{"formula": "GdSc3O6", "sg": "Pcca", "xc": "r2SCAN", "maximum local magnetic moment [Bohr magnetons]": 6.83, "magnetic polarization J [T]": 0.00, "energy gain of the FM state over the most stable alternative spin configuration [meV per magnetic atom]": -3}
{"formula": "ScCrTe2", "sg": "P-3m1", "xc": "r2SCAN", "maximum local magnetic moment [Bohr magnetons]": 4.03, "magnetic polarization J [T]": 0.00, "magnitude of the spin polarization at the Fermi level [%]": 0.00, "energy gain of the FM state over the most stable alternative spin configuration [meV per magnetic atom]": -4}
{"formula": "MgFeAlSbTe3", "sg": "Pc", "xc": "r2SCAN", "maximum local magnetic moment [Bohr magnetons]": 3.42, "magnetic polarization J [T]": 0.00, "magnitude of the spin polarization at the Fermi level [%]": 0.00, "energy gain of the FM state over the most stable alternative spin configuration [meV per magnetic atom]": -241}
{"formula": "ordered Na0.5Li1.5MoTcO6", "sg": "Pn-3", "xc": "r2SCAN+U", "maximum local magnetic moment [Bohr magnetons]": 1.41, "magnetic polarization J [T]": 0.00, "energy gain of the FM state over the most stable alternative spin configuration [meV per magnetic atom]": -159}
{"formula": "NiIn3O6", "sg": "P-31m", "xc": "r2SCAN+U", "maximum local magnetic moment [Bohr magnetons]": 0.92, "magnetic polarization J [T]": 0.00, "energy gain of the FM state over the most stable alternative spin configuration [meV per magnetic atom]": -1}
{"formula": "Ti3Co3GaGe2", "sg": "P-62m", "xc": "r2SCAN", "maximum local magnetic moment [Bohr magnetons]": 1.40, "magnetic polarization J [T]": 0.00, "magnitude of the spin polarization at the Fermi level [%]": 0.00, "energy gain of the FM state over the most stable alternative spin configuration [meV per magnetic atom]": -10}
{"formula": "Fe2GeAs3", "sg": "P2_1", "xc": "r2SCAN", "remark": "the magnetic order is undecided", "maximum local magnetic moment [Bohr magnetons]": 1.80, "magnetic polarization J [T]": 0.13, "magnitude of the spin polarization at the Fermi level [%]": 5, "energy gain of the FM state over the most stable alternative spin configuration [meV per magnetic atom]": -64}
{"formula": "SrV3In5", "sg": "P6/mmm", "xc": "r2SCAN", "maximum local magnetic moment [Bohr magnetons]": 2.05, "magnetic polarization J [T]": 0.08, "magnitude of the spin polarization at the Fermi level [%]": 11, "energy gain of the FM state over the most stable alternative spin configuration [meV per magnetic atom]": -95}
{"formula": "SrMnF6", "sg": "R-3", "xc": "r2SCAN", "remark": "the magnetic order is undecided", "maximum local magnetic moment [Bohr magnetons]": 2.43, "magnetic polarization J [T]": 0.36, "energy gain of the FM state over the most stable alternative spin configuration [meV per magnetic atom]": 0.0}
{"formula": "La2CoTiS5", "sg": "Cmc2_1", "xc": "r2SCAN+rVV10", "maximum local magnetic moment [Bohr magnetons]": 1.76, "magnetic polarization J [T]": 0.00}
{"formula": "LaTiAg6", "sg": "P3m1", "xc": "r2SCAN", "maximum local magnetic moment [Bohr magnetons]": 0.52, "magnetic polarization J [T]": 0.00, "magnitude of the spin polarization at the Fermi level [%]": 4}
{"formula": "MnFe3In3RhO12", "sg": "P6_3/mmc", "xc": "r2SCAN+U", "remark": "the magnetic order is undecided", "maximum local magnetic moment [Bohr magnetons]": 3.82, "magnetic polarization J [T]": 0.00}
{"formula": "YCoTiI7", "sg": "P-1", "xc": "r2SCAN+U+rVV10", "remark": "the magnetic order is undecided", "maximum local magnetic moment [Bohr magnetons]": 2.19, "magnetic polarization J [T]": 0.03, "energy gain of the FM state over the most stable alternative spin configuration [meV per magnetic atom]": -50}
{"formula": "La5Cr5O14", "sg": "Pmc2_1", "xc": "r2SCAN+U", "maximum local magnetic moment [Bohr magnetons]": 2.83, "magnetic polarization J [T]": 0.00, "energy gain of the FM state over the most stable alternative spin configuration [meV per magnetic atom]": -141}
{"formula": "tenorite (CuO)", "observed": "ordered moment = 0.65 μB (for Cu)", "xc": "r2SCAN+U", "maximum local magnetic moment [Bohr magnetons]": 0.64, "magnetic polarization J [T]": 0.00, "energy gain of the FM state over the most stable alternative spin configuration [meV per magnetic atom]": -35}
{"formula": "MgTiNb2", "sg": "Fm-3m", "xc": "r2SCAN", "remark": "the magnetic order is undecided", "maximum local magnetic moment [Bohr magnetons]": 1.05, "magnetic polarization J [T]": 0.29, "magnitude of the spin polarization at the Fermi level [%]": 3, "energy gain of the FM state over the most stable alternative spin configuration [meV per magnetic atom]": 3}
{"formula": "Sc2Bi", "sg": "P4/nmm", "xc": "r2SCAN+rVV10", "remark": "the magnetic order is undecided", "maximum local magnetic moment [Bohr magnetons]": 0.36, "magnetic polarization J [T]": 0.07, "magnitude of the spin polarization at the Fermi level [%]": 12, "energy gain of the FM state over the most stable alternative spin configuration [meV per magnetic atom]": 3}
{"formula": "Sr2YFe3O8", "sg": "P4/mmm", "xc": "r2SCAN+U", "maximum local magnetic moment [Bohr magnetons]": 3.83, "magnetic polarization J [T]": 0.00, "energy gain of the FM state over the most stable alternative spin configuration [meV per magnetic atom]": -279}
{"formula": "CuRu2OI6", "sg": "P2/c", "xc": "r2SCAN+rVV10", "remark": "the magnetic order is undecided", "maximum local magnetic moment [Bohr magnetons]": 0.65, "magnetic polarization J [T]": 0.03, "magnitude of the spin polarization at the Fermi level [%]": 62}
{"formula": "BeNiScO4", "sg": "Pnma", "xc": "r2SCAN+U", "remark": "the magnetic order is undecided", "maximum local magnetic moment [Bohr magnetons]": 0.97, "magnetic polarization J [T]": 0.17, "energy gain of the FM state over the most stable alternative spin configuration [meV per magnetic atom]": 1.8}
{"formula": "GdGaO2", "sg": "P2_1", "xc": "r2SCAN", "remark": "the magnetic order is undecided", "maximum local magnetic moment [Bohr magnetons]": 6.86, "magnetic polarization J [T]": 0.00, "magnitude of the spin polarization at the Fermi level [%]": 0.00, "energy gain of the FM state over the most stable alternative spin configuration [meV per magnetic atom]": -3}
{"formula": "Ta2Mn3Fe", "sg": "P63/mmc", "xc": "r2SCAN", "maximum local magnetic moment [Bohr magnetons]": 2.25, "magnetic polarization J [T]": 0.00, "magnitude of the spin polarization at the Fermi level [%]": 0.00, "energy gain of the FM state over the most stable alternative spin configuration [meV per magnetic atom]": -56.4}
{"formula": "YMgCo2", "sg": "Pmma", "xc": "PBEsol", "remark": "the magnetic order is undecided", "maximum local magnetic moment [Bohr magnetons]": 1.37, "magnetic polarization J [T]": 0.37, "magnitude of the spin polarization at the Fermi level [%]": 38, "energy gain of the FM state over the most stable alternative spin configuration [meV per magnetic atom]": 2}
{"formula": "VRhGa2", "sg": "P4/nmm", "xc": "r2SCAN", "maximum local magnetic moment [Bohr magnetons]": 1.12, "magnetic polarization J [T]": 0.00, "magnitude of the spin polarization at the Fermi level [%]": 0.00, "energy gain of the FM state over the most stable alternative spin configuration [meV per magnetic atom]": -11}